Computed values

HSE06-D3(BJ)//r²SCAN+rVV10 with a ωB97M-V cluster correction predicts that the reaction O-AlMeCl* + N2H4 → O-AlCl(NHNH2)* + CH4 (co-reactant's ligand exchange; following O-H* + AlMe2Cl → O-AlMeCl* + CH4; the grafted Al is bonded to one O and one OH of the surface) on α-cristobalite SiO2(101) with 4.9 single silanols per nm² (1.63 nm² cell) (remark: r2SCAN+rVV10 missed its lab check on barriers; a lower path may exist) has an activation energy from the adsorbed state of 1.51 eV, a relative energy of the TS (separated reactants = 0) of 0.24 eV and an Ea,rev (from adsorbed products) of 1.18 eV.
HSE06-D3(BJ)//r²SCAN+rVV10 gives the etch step (*Br)(*P)GaBr2 → the surface without it + GaBr3(g) (GaBr3 leaving; once the site has reacted with 3 Br2) on clean GaP(110) surface (1.25 nm^2 surface supercell) (remark: not checked against measurements; no saddle was found) a reaction barrier of 1.48 eV and a max_(i<j) (Ej − Ei) along the reaction path, including desorption of 1.48 eV.
rev-vdW-DF2//r²SCAN+rVV10 gives a neutral Se atom on Ge's site in adsorbate-free Ge(001)-(2×1) (periodic surface cell, 1.28 nm²) (remark: r2SCAN+rVV10 missed its lab check; includes a rearrangement of the surface; may include the trapping of the dopant's carrier; the dopant has lost some of that site's bonds) a ΔE(9→4) under a dimer row, negative when favorable of -0.93 eV.
r²SCAN ΔSCF on r²SCAN+rVV10 geometries predicts that an N atom (bonded to H, and to Si of the surface) of intact adsorbed NH on Si0.5Ge0.5(100)-(2×1), with one H on each dimer atom (coverage 0.82 per nm²) (remark: one random arrangement of the alloy; at best metastable, as a reacted form is lower; a bond of the surface opens) has a binding energy Eb of the nitrogen 1s level with respect to the vacuum level of the surface without adsorbates (calibrated to one measured line) of 400.57 eV.
HSE06 predicts that the (La(Hf) + W(Hf)) complex in monoclinic HfO2 (charge +2, spin 1/2, about C1 symmetry, nucleus: Hf with 7 O at 2.00 to 2.57 Å, 2.19 Å from the atom with the most spin) (remark: the isotropic part lacks core polarization) has a ¹⁷⁷Hf HFC principal value Aii (lowest in magnitude) of -24.6 MHz, a ¹⁷⁷Hf HFC principal value Aii (second largest in magnitude) of -26.5 MHz and a ¹⁷⁷Hf principal hyperfine coupling constant (largest in magnitude) of -28.2 MHz.
r²SCAN+rVV10 gives the ligand transfer F* + TiBr4 → Br* + TiFBr3, which hands Br to a top Zn atom (originally bonded to 4 F and 1 O) on fluorinated (10-10) facet of wurtzite-phase ZnO carrying 11.9 F per square nanometre (1.34 nm^2 surface supercell) (remark: this method missed its lab check on barriers; a higher saddle may lie on the way; a ligand has nearly transferred in the adsorbed state; a lower path may exist; the barrier may be largely the molecule's release from another site; the surface is metastable, as it has a lower form) an activation energy from the adsorbed state of 1.01 eV and a max_(i<j) (Ej − Ei) along the reaction path, including desorption of 1.01 eV.
HSE06-D3(BJ)//r²SCAN+rVV10 predicts that the etch step (*Ge)2(*GeH)Ge• + CF3I(g) → (*Ge)2(*GeH)GeI + CF3(g) (the dangling bond taking I from CF3I) on (100) germanium with a 2×1 dimer reconstruction and every dimer atom singly H-terminated (supercell cross-section 1.28 nm²) (remark: its k-points omit Γ, so the gap may be too wide) has a calculated energy gap Eg of the thin slab with its surface states prior to the reaction of 1.08 eV, an E_HOMO (slab, before reaction, vs. vacuum) of -5.12 eV, a slab LUMO energy vs. vacuum before the reaction step of -4.04 eV, a calculated thin-slab band gap including surface states after the reaction step and removal of any gaseous product of 1.75 eV, a vacuum-aligned highest occupied level of the product slab, free of gaseous products of -5.39 eV and an E_LUMO of the reacted slab (E_vac = 0, any gas product removed) of -3.64 eV.
r²SCAN on HSE06 geometries gives the (Si(Hf) + Si(Hf)) complex in ordered Hf0.5Zr0.5O2 (Pc, #7) (polar orthorhombic phase, Hf and Zr in alternate (001) planes, charge -1, spin 1/2, about C1 symmetry, nucleus: Zr with 8 O at 2.15 to 2.62 Å, with the most spin) (remark: this charge is never the stable one) a local spin population from Voronoi analysis of 0.570 electrons.
LAK on r²SCAN geometries gives an H atom (neighbours Ga at 1.68 Å (which has 4 O), Zn at 1.71 Å (3 O); nearest O at 2.60 and 2.63 Å) at an O vacancy holding one H (charge +1; as H on metal; the missing O was bonded to 2 Ga and 1 Zn; nearest metals Ga at 1.7 Å, Zn at 1.8 Å, Ga at 3.0 Å, Zn at 3.3 Å and Ga at 3.5 Å) in amorphous gallium-zinc oxide (2:1 Ga:Zn) (remark: such values missed their lab check, which had only other elements; a learned potential made the glass) a ²H quadrupole coupling C_Q (eQV_zz/h) of 0.076 MHz and a quadrupole asymmetry parameter η of 0.23.
r²SCAN+rVV10//rev-vdW-DF2 gives the surface dissociation step CH3CH2CHC* + * → CH3CHCHC* + H* on Al/Ru-terminated RuAl(110) (remark: not checked against measurements; the slab's lower magnetic state isn't used) a ΔrE for separately adsorbed species of -0.40 eV.
RPBE//rev-vdW-DF2 predicts that H2 adsorbed on Ir(111) precovered with 7.8 CO per nm² (1.03 nm² cell) (remark: the same calculation in rev-vdW-DF2 missed its lab check on clean surfaces) has an energy of adsorption (negative = exothermic) of 0.00 eV and an E_ads − E_ads(clean surface), positive if weaker of -0.02 eV.
PBEsol ΔSCF on r²SCAN+rVV10 geometries predicts that a surface O atom (bonded to Si, and to Zr of the adsorbate; accepting 2 H bonds from N; level with the adsorbate-free surface's top heavy atom) beside reacted Zr(NMe2)4 (turned into C8H25N4Zr (with H from the slab, on O)) on β-Si3N4(0001) surface with 6.0 OH and 6.0 NH groups per nm² (at a coverage of 0.67/nm²) (remark: its lab check passed, but had no case like this; the surface is metastable, as it has a lower form; other products may be lower) has a binding energy Eb of the oxygen 1s level with respect to the vacuum level of the surface without adsorbates (calibrated to one measured line) of 535.96 eV.
rev-vdW-DF2 predicts that an ordered monolayer of the alcohol C12H26O (R-OH → RO* + H*, R = dodecyl, H* on a surface anion) on pristine AlN(10-10) (2.59 × 10¹⁴ molecules/cm², 2 per cell) has a number of tail bonds in the gauche conformation of 0 per cell, an average number of bonds to the surface of 1 per molecule and a bond length ⟨r(O_mol–Al_surf)⟩ of 1.73 Å.
r²SCAN with half a core hole predicts that an O atom (neighbours Zn at 2.03 Å (which has 4 O), In at 2.15 Å (5 O), In at 2.21 Å (5 O), In at 2.28 Å (6 O); 2.7 Å from the defect) at an O vacancy (charge 0; the missing O was bonded to 1 In and 3 Zn; nearest metals Zn at 1.7 Å, Zn at 1.8 Å, Zn at 2.1 Å, In at 2.2 Å and Zn at 2.9 Å) in amorphous indium-zinc oxide (1:5 In:Zn) (remark: such values missed their lab check; a learned potential made the glass; it may ionize in a larger cell) has an O K-edge NEXAFS onset shift referenced to the same atom without the defect of -0.28 eV and an E_centroid(with defect) − E_centroid(without defect) for the same atom's O K-edge absorption of -0.13 eV.
HSE06 ΔSCF on r²SCAN+rVV10 geometries predicts that a C atom (in a molecule with no bond to the surface; bonded to 2 H and 2 C; one of 2 alike) of intact adsorbed BuNH2 on Si(100)-2×1 surface saturated with H–Si–Si–OH dimers, all oriented the same way within a row (at a coverage of 0.85/nm²) (remark: the surface is metastable, as it has a lower form) has a binding energy Eb of the carbon 1s level with respect to the vacuum level of the surface without adsorbates (calibrated to one measured line) of 289.54 eV.
GGA-PBEsol gives Mn on the Al site at the CSL interface between Al-terminated θ-CuAl2(001) and O-terminated α-quartz SiO2(0001) (one impurity atom per 1.08 nm², near-coincidence match of 3:5 surface cells, in-plane rotation 15°, misfit accommodated by straining SiO2 3.5% and -0.4%) (remark: the same calculation in r2SCAN missed its lab check; an idealized interface, with no sites tried inside the SiO2; the partner has distorted; the conductor would break within itself first; the fracture surfaces are metastable; the bare oxygen-rich face may have a lower form) a Rice-Wang ΔW_sep per solute, solute retained on the cleaved CuAl2 surface (< 0 embrittling) of -0.05 eV.
DD-PBE0 on HSE06 geometries gives the (Zn(Al) + Zn(Al)) complex in α-Al2O3 (R-3c, #167) (charge 0, spin 1, about Ci symmetry, nucleus: Al with 6 O at 1.84 to 2.00 Å, 1.85 Å from the atom with the most spin, mean of 2 alike) (remark: HSE06, which gave the structure, may spread the hole too far; the isotropic part lacks core polarization) an a_iso(²⁷Al) of -11.1 MHz and a b(²⁷Al) = (A∥ − A_iso)/2 of 0.65 MHz.
r²SCAN+rVV10//rev-vdW-DF2 gives the reaction AlH3(N(CH3)3)* → AlH3* + N(CH3)3* on Al-terminated Al3Ta(110) precovered with 15.1 F per nm² (cell cross-section 1.4 nm^2) (remark: the same calculation in rev-vdW-DF2 missed its lab check on clean surfaces' barriers; the surface itself rearranges; the layer rearranges into a lower form than its reference; an adsorbed state may be short-lived; the layer has a lower arrangement that the search missed; counts from the reactant's rearranged layer; the top may be too high, as its layer is in a higher form than the reactant's; the search may have missed a lower arrangement of the layer; may include a further rebuilding of the surface; only an estimate, as no saddle converged) an Ea from the adsorbed reactant of 0.76 eV.
GGA-PBEsol predicts that the band of the O-H stretch of OH bonded to Ga and In (one mode per cell) at the reacting site after the step O-HfCl3* + H2O → O-HfCl2(OH)* + HCl (earlier: HfCl4 binds at O-H and loses Cl as HCl) on OH-terminated amorphous InGaZnO4 (6.9 OH nm⁻²) (supercell cross-section 1.2 nm²) (remark: not checked against measurements; one small patch, and a learned potential made the glass; other bonds also changed, which the equation doesn't show; the product may have lower forms; rough, from few k-points) has a per-cell infrared absorption intensity summed over x and y in the surface plane of 150 km/mol.
ωB97X-D3(BJ) gives the gas-phase reaction CoCp2 + SiCl(OSiH3)3 → CoCpCl + Si(OSiH3)3(cyclo[CHCHCHCHCH]) (second reactant: a molecular model of a chloride; surface modeled: silica) a r(Co–C) of the reacting bond in the first reactant of 2.08 Å, a Mayer bond order of the reacting Co-C bond in the first reactant of 2.18, a Hirshfeld stockholder charge of the first reactant's cobalt atom of 0.12 e, a r(Si-Cl) for the reacting bond of reactant 2 of 2.06 Å, a Mayer bond order of the reacting Si-Cl bond in the second reactant of 1.12 and a Hirshfeld charge q(Si) at the reaction centre of the second reactant of 0.57 e.
ωB97X-D3(BJ) gives the gas-phase reaction AlH(CH3O)(CH3) + CH3OH → AlH(CH3O)2 + CH4 a S(products) − S(reactants) at 298 K and 1 bar of -26.0 J/(mol K) and a ΔZPE_rxn of 0.8 kJ mol⁻¹.
DD-r²SCAN predicts that a Cu(Ge) center in argutite (GeO2) (N↑ − N↓ equivalent to 4 μB at q = +1 and 3 μB at q = 0) (remark: such values missed their lab check) has an effective phonon frequency ħΩ for charge state +1 in the +1/0 configuration coordinate diagram of 37 meV, a reorganisation energy λ for q = 0, starting at the q = +1 equilibrium geometry of 1.25 eV, a Huang–Rhys factor in charge state 0, starting from the geometry of charge state +1 of 26, an effective phonon frequency ħΩ for charge state 0 in the +1/0 configuration coordinate diagram of 41 meV and an emission linewidth at 0 K for electron capture by the +1 charge state of 0.58 eV.
r²SCAN-D4//ωB97X-D3(BJ) gives the gas-phase protolysis MoH2Cp2 + H2O2 → MoH(OOH)Cp2 + H2 (remark: the same calculation in ωB97M-V missed its lab check on transition metals' reaction enthalpies) a ΔH_rxn at 298 K of -26.2 kJ mol⁻¹.
r²SCAN-D4/SMD//B3LYP-D4 gives H3PO4-assisted hydrolysis of the Si–O bond in the SiO2 cluster model SiF3-OSi(OH)F2 in aqueous solution (second alternative to the lowest reaction path found, via an associative mechanism, 3 extra explicit waters, c(etchant) = 1 mol/L) (remark: this method missed its lab check; rough, as a constrained structure stands in for a saddle) an overall free-energy barrier ΔG‡ (25 °C, largest climb from the reactants or any earlier minimum) of 41.5 kJ mol⁻¹.